crystal & space group & case & method & remark & ionization energy [eV] \\
\hline
rhombohedral GeSb2S2Te2 & R3m & isolated sheet, 2 layers thick & DFT (PBE) & doubtful & 5.12 \\
tetragonal SiS2 & - & (110)-oriented surface, 12.0 Å thick & DFT (r2SCAN) & - & 7.06 \\
chalcopyrite MgSiN2 & - & (110)-oriented surface, 4.9 Å thick & DFT (r2SCAN) & - & 5.22 \\
ZrTiP2Cl2 & Pm & sheet, 2 layers & DFT-LDA & doubtful & 6.53 \\